| compound | space group | method | volume [Å³ per atom] |
|---|---|---|---|
| AlCCrV | P-3m1 | r2SCAN meta-GGA | 11.6 |